With PBEsol+DMFT, we obtain for V2CoNiSi2 (vanadium cobalt nickel silicide) (R-3m) a largest lasting moment of a d shell in the paramagnet of 0.904 μB and a largest instantaneous moment of a d shell of 2.101 μB. With WC, we obtain for the (110) surface of VPt8 (I4/mmm) (5.9 Å film) a density of states within about 0.2 eV of the Fermi level of 0.993 states/eV per atom. Calculations on In6GaP7 (indium gallium phosphide) (P1) with HSE06 hybrid DFT yield a theoretical widest gap near the Fermi level of 1.514 eV and a theoretical gap between filled and empty levels of 1.514 eV. Calculations on the (110) surface of La6CN2 (P-1) (9.3 Å film) with HSE06 hybrid DFT (remark: doubtful: the cells may differ in a second way, such as a distortion that only some of them made, so their differences needn't come from the stated change) yield a work function of 2.56 eV.